{"compound": "perovskite cell of 4 SrTiO3 units with 1 of its titanium atoms replaced by zirconium", "system": "(110) film at -2% biaxial strain, space group P1, pseudocubic axes a ≤ b, single domain at 0 K and fixed strain", "method": "GGA-PBEsol", "remark": "the same calculation in r2SCAN+rVV10 missed its lab check; for one orientation of the dopants; the cell is polar, so this may be a frozen ferroelectric's response; r2SCAN+rVV10 missed a lab check of how strain shifts anatase's soft mode; omits the quantum motion that keeps real SrTiO3 non-polar", "polarisation response to a 1 MV/cm field normal to the film, in the more polarisable sense [μC/cm2]": 7.80, "volumetric energy storage density (ESD) at 1 MV/cm across the film thickness in the softer bias polarity [J/cm³]": 4.45}
{"compound": "perovskite cell of 8 SrTiO3 units with 4 of its strontium atoms replaced by calcium", "system": "one quasi-random cell, (110) film at -2% biaxial strain, space group Pm, pseudocubic axes a ≤ b, single domain at 0 K and fixed strain", "method": "GGA-PBEsol", "remark": "the same calculation in r2SCAN+rVV10 missed its lab check; the perovskite cell's tilts and polarity may come from its cation order; for one orientation of the dopants; the cell is polar, so this may be a frozen ferroelectric's response; r2SCAN+rVV10 missed a lab check of how strain shifts anatase's soft mode; omits the quantum motion that keeps real SrTiO3 non-polar", "polarisation response to a 1 MV/cm field normal to the film, in the more polarisable sense [μC/cm2]": 12.61, "volumetric energy storage density (ESD) at 1 MV/cm across the film thickness in the softer bias polarity [J/cm³]": 6.53}
{"compound": "rutile TiO2 supercell (8 formula units) containing 1 oxygen vacancy and 2 Y substituting for Ti", "system": "lowest arrangement found, (110) film at -2% biaxial strain, space group Cm, the ideal rutile cell's axes a ≤ b, single domain at 0 K and fixed strain", "method": "GGA-PBEsol", "remark": "the same calculation in r2SCAN+rVV10 missed its lab check; for one orientation of the dopants; the cell is polar, so this may be a frozen ferroelectric's response; its symmetry isn't settled; r2SCAN+rVV10 missed a lab check of how strain shifts anatase's soft mode; undoped rutile TiO2 comes out much too soft", "polarisation response to a 1 MV/cm field normal to the film, in the more polarisable sense [μC/cm2]": 1.35, "volumetric energy storage density (ESD) at 1 MV/cm across the film thickness in the softer bias polarity [J/cm³]": 0.68}
{"compound": "perovskite cell of 4 SrTiO3 units with 1 of its titanium atoms replaced by zirconium", "system": "(001) film clamped to the lattice of SrMoO3, space group P1, pseudocubic axes a ≤ b, single domain at 0 K and fixed strain", "method": "LDA", "remark": "the same calculation in r2SCAN+rVV10 missed its lab check; for one orientation of the dopants; seems to include a switch that may be irreversible; the cell is polar, so this may be a frozen ferroelectric's response; r2SCAN+rVV10 missed a lab check of how strain shifts anatase's soft mode; omits the quantum motion that keeps real SrTiO3 non-polar", "polarisation response to a 1 MV/cm field normal to the film, in the more polarisable sense [μC/cm2]": 30.74, "volumetric energy storage density (ESD) at 1 MV/cm across the film thickness in the softer bias polarity [J/cm³]": 4.71}
{"compound": "SrTiO3 perovskite", "system": "(110) film clamped to the lattice of SrIrO3, space group Cc, pseudocubic axes a ≤ b, single domain at 0 K and fixed strain", "method": "r2SCAN+rVV10 with PBEsol's Born charges and ε∞", "remark": "this method missed its lab check; seems to include a switch that may be irreversible; the cell is polar, so this may be a frozen ferroelectric's response; its symmetry isn't settled; r2SCAN+rVV10 missed a lab check of how strain shifts anatase's soft mode; omits the quantum motion that keeps real SrTiO3 non-polar", "polarisation response to a 1 MV/cm field normal to the film, in the more polarisable sense [μC/cm2]": 32.12, "volumetric energy storage density (ESD) at 1 MV/cm across the film thickness in the softer bias polarity [J/cm³]": 5.30}
{"compound": "NaCl-type MgO with 1 Be substituted for Mg per 16 formula units", "system": "(111) film at -1% biaxial strain, space group Cm, pseudocubic axes a ≤ b ≤ c, single domain at 0 K and fixed strain", "method": "GGA-PBEsol", "remark": "not checked against measurements; r2SCAN+rVV10 missed a lab check of how strain shifts anatase's soft mode; r2SCAN+rVV10 misses the rise in permittivity seen in real (Be,Mg)O films", "polarisation response to a 1 MV/cm field normal to the film, in the more polarisable sense [μC/cm2]": 0.87, "volumetric energy storage density (ESD) at 1 MV/cm across the film thickness in the softer bias polarity [J/cm³]": 0.44}
{"compound": "rutile-phase TiO2 containing 1 Al and 1 Ta in place of Ti atoms per 8 formula units", "system": "lowest arrangement found, (001) film at +2% biaxial strain, space group Cm, the ideal rutile cell's axes a ≤ b, single domain at 0 K and fixed strain", "method": "GGA-PBEsol", "remark": "the same calculation in r2SCAN+rVV10 missed its lab check; the cell is polar, so this may be a frozen ferroelectric's response; r2SCAN+rVV10 missed a lab check of how strain shifts anatase's soft mode; undoped rutile TiO2 comes out much too soft", "polarisation response to a 1 MV/cm field normal to the film, in the more polarisable sense [μC/cm2]": 10.14, "volumetric energy storage density (ESD) at 1 MV/cm across the film thickness in the softer bias polarity [J/cm³]": 5.09}
{"compound": "NaCl-type MgO with 1 Be substituted for Mg per 16 formula units", "system": "(001) film clamped to the lattice of VN, space group Cm, pseudocubic axes a ≤ b, single domain at 0 K and fixed strain", "method": "LDA", "remark": "not checked against measurements; r2SCAN+rVV10 missed a lab check of how strain shifts anatase's soft mode; r2SCAN+rVV10 misses the rise in permittivity seen in real (Be,Mg)O films", "polarisation response to a 1 MV/cm field normal to the film, in the more polarisable sense [μC/cm2]": 1.04, "volumetric energy storage density (ESD) at 1 MV/cm across the film thickness in the softer bias polarity [J/cm³]": 0.52}
{"compound": "rutile TiO2 supercell (8 formula units) containing 1 oxygen vacancy and 2 Al substituting for Ti", "system": "lowest arrangement found, (001) film at -2% biaxial strain, space group Cm, the ideal rutile cell's axes a ≤ b, single domain at 0 K and fixed strain", "method": "r2SCAN+rVV10 with PBEsol's Born charges and ε∞", "remark": "this method missed its lab check; r2SCAN+rVV10 missed a lab check of how strain shifts anatase's soft mode; undoped rutile TiO2 comes out much too soft", "polarisation response to a 1 MV/cm field normal to the film, in the more polarisable sense [μC/cm2]": 5.63, "volumetric energy storage density (ESD) at 1 MV/cm across the film thickness in the softer bias polarity [J/cm³]": 2.81}
{"compound": "rutile TiO2 supercell (8 formula units) containing 1 oxygen vacancy and 2 Sc substituting for Ti", "system": "lowest arrangement found, (110) film clamped to the lattice of IrO2, space group Imm2, the ideal rutile cell's axes a ≤ b, single domain at 0 K and fixed strain", "method": "GGA-PBEsol", "remark": "the same calculation in r2SCAN+rVV10 missed its lab check; for one orientation of the dopants; r2SCAN+rVV10 missed a lab check of how strain shifts anatase's soft mode; undoped rutile TiO2 comes out much too soft", "polarisation response to a 1 MV/cm field normal to the film, in the more polarisable sense [μC/cm2]": 1.62, "volumetric energy storage density (ESD) at 1 MV/cm across the film thickness in the softer bias polarity [J/cm³]": 0.81}
{"compound": "TiO2 in the anatase structure with Ti-site substitution of 1 Si per 8 f.u.", "system": "(101) film at 0% biaxial strain, space group P-42m, the ideal anatase cell's axes, single domain at 0 K and fixed strain", "method": "LDA", "remark": "the same calculation in r2SCAN+rVV10 missed its lab check; r2SCAN+rVV10 missed a lab check of how strain shifts anatase's soft mode", "polarisation response to a 1 MV/cm field normal to the film, in the more polarisable sense [μC/cm2]": 3.21, "volumetric energy storage density (ESD) at 1 MV/cm across the film thickness in the softer bias polarity [J/cm³]": 1.59}
{"compound": "rutile TiO2 supercell (8 formula units) containing 1 oxygen vacancy and 1 Mg substituting for Ti", "system": "lowest arrangement found, (110) film at 0% biaxial strain, space group Cm, the ideal rutile cell's axes a ≤ b, single domain at 0 K and fixed strain", "method": "r2SCAN+rVV10 with PBEsol's Born charges and ε∞", "remark": "this method missed its lab check; for one orientation of the dopants; the cell is polar, so this may be a frozen ferroelectric's response; r2SCAN+rVV10 missed a lab check of how strain shifts anatase's soft mode; undoped rutile TiO2 comes out much too soft", "polarisation response to a 1 MV/cm field normal to the film, in the more polarisable sense [μC/cm2]": 7.64, "volumetric energy storage density (ESD) at 1 MV/cm across the film thickness in the softer bias polarity [J/cm³]": 4.12}
{"compound": "NaTaO3 perovskite", "system": "(001) film at -3% biaxial strain, space group Pna21, pseudocubic axes a ≤ b, single domain at 0 K and fixed strain", "method": "LDA", "remark": "the same calculation in r2SCAN+rVV10 missed its lab check; seems to include a switch that may be irreversible; the cell is polar, so this may be a frozen ferroelectric's response; r2SCAN+rVV10 missed a lab check of how strain shifts anatase's soft mode; the soft mode is very sensitive to the pseudopotentials", "polarisation response to a 1 MV/cm field normal to the film, in the more polarisable sense [μC/cm2]": 35.16, "volumetric energy storage density (ESD) at 1 MV/cm across the film thickness in the softer bias polarity [J/cm³]": 3.83}
{"compound": "rutile TiO2 with 2 Al for Ti and 1 O vacancy in 8 formula units", "system": "lowest arrangement found, (110) film strained 50% of the way to the lattice of RuO2, space group Cm, the ideal rutile cell's axes a ≤ b, single domain at 0 K and fixed strain", "method": "r2SCAN+rVV10 with PBEsol's Born charges and ε∞", "remark": "this method missed its lab check; r2SCAN+rVV10 missed a lab check of how strain shifts anatase's soft mode; undoped rutile TiO2 comes out much too soft", "polarisation response to a 1 MV/cm field normal to the film, in the more polarisable sense [μC/cm2]": 2.90, "volumetric energy storage density (ESD) at 1 MV/cm across the film thickness in the softer bias polarity [J/cm³]": 1.48}
{"compound": "rutile TiO2 with 1 Ti replaced by Al and 1 interstitial hydrogen in a supercell of 8 formula units", "system": "lowest arrangement found, (110) film at +2% biaxial strain, space group P1, the ideal rutile cell's axes a ≤ b, single domain at 0 K and fixed strain", "method": "r2SCAN+rVV10 with PBEsol's Born charges and ε∞", "remark": "this method missed its lab check; the cell is polar, so this may be a frozen ferroelectric's response; r2SCAN+rVV10 missed a lab check of how strain shifts anatase's soft mode; undoped rutile TiO2 comes out much too soft", "polarisation response to a 1 MV/cm field normal to the film, in the more polarisable sense [μC/cm2]": 8.34, "volumetric energy storage density (ESD) at 1 MV/cm across the film thickness in the softer bias polarity [J/cm³]": 3.94}
{"compound": "perovskite SrTiO3", "system": "(110) film at +0.5% biaxial strain, space group Cc, pseudocubic axes a ≤ b, single domain at 0 K and fixed strain", "method": "LDA", "remark": "the same calculation in r2SCAN+rVV10 missed its lab check; functionals disagree on how polar it is; seems to include a switch that may be irreversible; the cell is polar, so this may be a frozen ferroelectric's response; its symmetry isn't settled; r2SCAN+rVV10 missed a lab check of how strain shifts anatase's soft mode; omits the quantum motion that keeps real SrTiO3 non-polar", "polarisation response to a 1 MV/cm field normal to the film, in the more polarisable sense [μC/cm2]": 23.87, "volumetric energy storage density (ESD) at 1 MV/cm across the film thickness in the softer bias polarity [J/cm³]": 5.89}
{"compound": "rutile TiO2 with 1 Al for Ti and 1 F for O in 8 formula units", "system": "lowest arrangement found, (101) film clamped to the lattice of IrO2, space group P1, the ideal rutile cell's axes, single domain at 0 K and fixed strain", "method": "LDA", "remark": "the same calculation in r2SCAN+rVV10 missed its lab check; for one orientation of the dopants; r2SCAN+rVV10 missed a lab check of how strain shifts anatase's soft mode; undoped rutile TiO2 comes out much too soft", "polarisation response to a 1 MV/cm field normal to the film, in the more polarisable sense [μC/cm2]": 8.65, "volumetric energy storage density (ESD) at 1 MV/cm across the film thickness in the softer bias polarity [J/cm³]": 4.34}
{"compound": "perovskite (SrTiO3)_4 containing 1 Sr-site La and 1 Ti-site Al", "system": "lowest arrangement found, (111) film clamped to the lattice of SrRuO3, space group P1, pseudocubic axes a ≤ b ≤ c, single domain at 0 K and fixed strain", "method": "GGA-PBEsol", "remark": "the same calculation in r2SCAN+rVV10 missed its lab check; functionals disagree on how polar it is; for one orientation of the dopants; seems to include a switch that may be irreversible; the cell is polar, so this may be a frozen ferroelectric's response; r2SCAN+rVV10 missed a lab check of how strain shifts anatase's soft mode; omits the quantum motion that keeps real SrTiO3 non-polar", "polarisation response to a 1 MV/cm field normal to the film, in the more polarisable sense [μC/cm2]": 15.95, "volumetric energy storage density (ESD) at 1 MV/cm across the film thickness in the softer bias polarity [J/cm³]": 6.91}
{"compound": "rutile TiO2 supercell (16 formula units) containing 1 oxygen vacancy and 2 Al substituting for Ti", "system": "lowest arrangement found, (110) film at -2% biaxial strain, space group Fmm2, the ideal rutile cell's axes a ≤ b, single domain at 0 K and fixed strain", "method": "LDA", "remark": "the same calculation in r2SCAN+rVV10 missed its lab check; the rutile cell can't hold a distortion that may lower it; for one orientation of the dopants; the field probably drives it into or near another form; the cell is polar, so this may be a frozen ferroelectric's response; r2SCAN+rVV10 missed a lab check of how strain shifts anatase's soft mode; undoped rutile TiO2 comes out much too soft", "polarisation response to a 1 MV/cm field normal to the film, in the more polarisable sense [μC/cm2]": 24.65, "volumetric energy storage density (ESD) at 1 MV/cm across the film thickness in the softer bias polarity [J/cm³]": 14.74}
{"compound": "rutile TiO2 with 2 Ga for Ti and 1 O vacancy in 8 formula units", "system": "lowest arrangement found, (101) film clamped to the lattice of MoO2, space group P1, the ideal rutile cell's axes, single domain at 0 K and fixed strain", "method": "r2SCAN+rVV10 with PBEsol's Born charges and ε∞", "remark": "this method missed its lab check; for one orientation of the dopants; r2SCAN+rVV10 missed a lab check of how strain shifts anatase's soft mode; undoped rutile TiO2 comes out much too soft", "polarisation response to a 1 MV/cm field normal to the film, in the more polarisable sense [μC/cm2]": 4.30, "volumetric energy storage density (ESD) at 1 MV/cm across the film thickness in the softer bias polarity [J/cm³]": 2.18}
{"compound": "perovskite cell of 4 SrTiO3 units with 1 of its titanium atoms replaced by hafnium", "system": "(001) film clamped to the lattice of SrMoO3, space group P1, pseudocubic axes a ≤ b, single domain at 0 K and fixed strain", "method": "GGA-PBEsol", "remark": "the same calculation in r2SCAN+rVV10 missed its lab check; for one orientation of the dopants; the cell is polar, so this may be a frozen ferroelectric's response; r2SCAN+rVV10 missed a lab check of how strain shifts anatase's soft mode; omits the quantum motion that keeps real SrTiO3 non-polar", "polarisation response to a 1 MV/cm field normal to the film, in the more polarisable sense [μC/cm2]": 5.26, "volumetric energy storage density (ESD) at 1 MV/cm across the film thickness in the softer bias polarity [J/cm³]": 2.80}
{"compound": "perovskite cell of 4 SrTiO3 units with 3 of its strontium atoms replaced by barium", "system": "lowest arrangement found, (110) film at 0% biaxial strain, space group Pm, pseudocubic axes a ≤ b, single domain at 0 K and fixed strain", "method": "GGA-PBEsol", "remark": "the same calculation in r2SCAN+rVV10 missed its lab check; for one orientation of the dopants; the cell is polar, so this may be a frozen ferroelectric's response; r2SCAN+rVV10 missed a lab check of how strain shifts anatase's soft mode; omits the quantum motion that keeps real SrTiO3 non-polar", "polarisation response to a 1 MV/cm field normal to the film, in the more polarisable sense [μC/cm2]": 6.53, "volumetric energy storage density (ESD) at 1 MV/cm across the film thickness in the softer bias polarity [J/cm³]": 3.58}
{"compound": "perovskite cell of 4 SrTiO3 units with 1 of its titanium atoms replaced by zirconium", "system": "(001) film clamped to the lattice of LaNiO3, space group P4, pseudocubic axes a ≤ b, single domain at 0 K and fixed strain", "method": "r2SCAN+rVV10 with PBEsol's Born charges and ε∞", "remark": "this method missed its lab check; for one orientation of the dopants; the cell is polar, so this may be a frozen ferroelectric's response; r2SCAN+rVV10 missed a lab check of how strain shifts anatase's soft mode; omits the quantum motion that keeps real SrTiO3 non-polar", "polarisation response to a 1 MV/cm field normal to the film, in the more polarisable sense [μC/cm2]": 3.79, "volumetric energy storage density (ESD) at 1 MV/cm across the film thickness in the softer bias polarity [J/cm³]": 1.91}
{"compound": "perovskite SrTiO3 with 1 La for Sr and 1 Al for Ti in 4 formula units", "system": "lowest arrangement found, (001) film clamped to the lattice of SrMoO3, space group P1, pseudocubic axes a ≤ b, single domain at 0 K and fixed strain", "method": "LDA", "remark": "the same calculation in r2SCAN+rVV10 missed its lab check; for one orientation of the dopants; the cell is polar, so this may be a frozen ferroelectric's response; r2SCAN+rVV10 missed a lab check of how strain shifts anatase's soft mode; omits the quantum motion that keeps real SrTiO3 non-polar", "polarisation response to a 1 MV/cm field normal to the film, in the more polarisable sense [μC/cm2]": 4.06, "volumetric energy storage density (ESD) at 1 MV/cm across the film thickness in the softer bias polarity [J/cm³]": 2.03}